First-principles data

compound; system; theory; remark; ¹¹⁵In NMR quadrupolar coupling parameter C_Q [MHz]; EFG asymmetry parameter η
amorphous InGaZnO4 of low density (5.24 g/cm³); "In atom (bonded to 6 O; 3.83 Å from the defect) (the lower in coupling of 2 such) at an O vacancy holding one H (charge +1; as H on metal; the missing O was bonded to 2 In and 1 Zn; nearest metals In at 2.0 Å, In at 2.1 Å, Zn at 2.2 Å, Zn at 3.1 Å and Ga at 3.2 Å)"; DFT (r2SCAN); "such values missed their lab check, which had only other elements; a learned potential made the glass; the sign means little, as η is near 1"; -82; 0.95